Simulation summary

Crystal & System & Theory & Remark & Thermochemical threshold energy at 0 K [eV] \\
\hline
electron-impact polar dissociation of CdH gas to H⁻ + Cd⁺ & - & B2GP-PLYP-D3(BJ)//ωB97X-D3(BJ) & not checked against measurements & 8.95 \\
dissociative electron attachment to gas-phase Pd(PF3)3 forming PF3⁻ and Pd(PF3)2 & - & PBE0-D3(BJ)//ωB97X-D3(BJ) & not checked against measurements & 1.27 \\
gas-phase dissociative ionization e⁻ + SnH2Me → SnHMe + H⁺ + 2 e⁻ & - & B2GP-PLYP-D3(BJ)//ωB97X-D3(BJ) & not checked against measurements & 15.48 \\
gas-phase dissociative ionization e⁻ + TiCpH → TiCp⁺ + H + 2 e⁻ & - & PBE0-D3(BJ)//ωB97X-D3(BJ) & not checked against measurements & 8.53 \\
dissociative attachment of a free electron to MnCl2 (gas phase, products MnCl⁻ and Cl) & - & ωB97M-V//ωB97X-D3(BJ) & not checked against measurements & 3.06 \\
the gas-phase dissociative ionization e⁻ + ReO2(OH) → ReO2 + OH⁺ + 2 e⁻ & - & r2SCAN-D4//ωB97X-D3(BJ) & not checked against measurements & 18.17 \\
gas-phase ion-pair formation e⁻ + CF3COF → CF3⁺ + FCO⁻ (much stretched) + e⁻ & parent molecule: trifluoroacetyl fluoride & PBE0-D3(BJ)//ωB97X-D3(BJ) & not checked against measurements & 10.71 \\
the gas-phase dissociative ionization e⁻ + SeMeBr → SeMe⁺ + Br + 2 e⁻ & - & ωB97M-V//ωB97X-D3(BJ) & not checked against measurements & 10.93 \\
reaction Sb(CF3)3(g) + e⁻ → Sb(CF3)2⁻(g) + CF3⁺(g) + e⁻ & - & r2SCAN-D4//ωB97X-D3(BJ) & not checked against measurements & 8.96 \\
gas-phase dissociative ionization e⁻ + Htfac → CH3C(O)CHCCF3 + OH⁺ + 2 e⁻ & parent molecule: trifluoroacetylacetone (enol) & r2SCAN-D4//ωB97X-D3(BJ) & - & 18.03 \\
the gas-phase dissociative electron attachment e⁻ + P(OMe)3 → P(OMe)2⁻ + OCH3 & - & PBE0-D3(BJ)//ωB97X-D3(BJ) & not checked against measurements & 3.22 \\
the gas-phase dissociative ionization e⁻ + Sn(SiH3) → Sn + SiH3⁺ + 2 e⁻ & - & PBE0-D3(BJ)//ωB97X-D3(BJ) & not checked against measurements; an atom's spin-orbit lowering may be too small & 10.39 \\
process SiS(g) + e⁻ → Si(g) + S⁺(g) + 2e⁻ & - & PBE0-D3(BJ)//ωB97X-D3(BJ) & not checked against measurements & 16.56 \\
the gas-phase ion-pair formation e⁻ + WOBr → WO⁺ + Br⁻ + e⁻ & - & r2SCAN-D4//ωB97X-D3(BJ) & not checked against measurements & 8.61 \\
the gas-phase dissociative ionization e⁻ + TaF3 → TaF2 + F⁺ + 2 e⁻ & - & B2GP-PLYP-D3(BJ)//ωB97X-D3(BJ) & not checked against measurements; a ground state's spin is unsure & 23.97 \\
ion-pair production in the gas phase (e + SeBr3 → SeBr2⁺ + Br⁻ + e) & - & B2GP-PLYP-D3(BJ)//ωB97X-D3(BJ) & not checked against measurements & 6.37 \\
gas-phase dissociative ionization e⁻ + SiH2(NsBu2) → SiH2 + NsBu2⁺ (rearranged) + 2 e⁻ & - & ωB97M-V//ωB97X-D3(BJ) & not checked against measurements & 7.27 \\
gas-phase dissociative ionization e⁻ + 4-FC6H4NH2 → C6H5FN⁺ (SMILES [NH]c1ccc(F)cc1) + H + 2 e⁻ & parent molecule: 4-fluoroaniline & ωB97M-V//ωB97X-D3(BJ) & - & 11.68 \\
gas-phase dissociative electron attachment e⁻ + CNMe → NMe + C⁻ & parent molecule: methyl isocyanide & ωB97M-V//ωB97X-D3(BJ) & not checked against measurements & 7.47 \\
gas-phase negative ion formation via e⁻ + Cl2O → ClO + Cl⁻ & - & r2SCAN-D4//ωB97X-D3(BJ) & not checked against measurements & -2.24 \\
the gas-phase dissociative ionization e⁻ + AlCl3(NMe3) → AlCl2(NMe3)⁺ + Cl + 2 e⁻ & - & PBE0-D3(BJ)//ωB97X-D3(BJ) & not checked against measurements & 11.14 \\
dissociative attachment of a free electron to ZnHCl (gas phase, products ZnCl⁻ and H) & - & r2SCAN-D4//ωB97X-D3(BJ) & not checked against measurements & 1.29 \\
gas-phase dissociative ionization e⁻ + Ti(OMe) → Ti⁺ + OCH3 + 2 e⁻ & - & r2SCAN-D4//ωB97X-D3(BJ) & not checked against measurements; a ground state's spin is unsure & 10.64 \\
gas-phase ion-pair formation e⁻ + NHEt → NEt⁺ (rearranged) + H⁻ + e⁻ & parent molecule: ethylaminyl radical & r2SCAN-D4//ωB97X-D3(BJ) & not checked against measurements & 9.74 \\